First-principles data

Cs5Rb3F8 (space group R-3m) by r2SCAN -> avg. Bader charge (Cs) 0.89 e, avg. Bader charge (Rb) 0.89 e, avg. Bader charge (F) -0.89 e
AgTeF5 (space group C2/c) by r2SCAN -> avg. Bader charge (Ag) 0.84 e, avg. Bader charge (Te) 2.77 e, avg. Bader charge (F) -0.72 e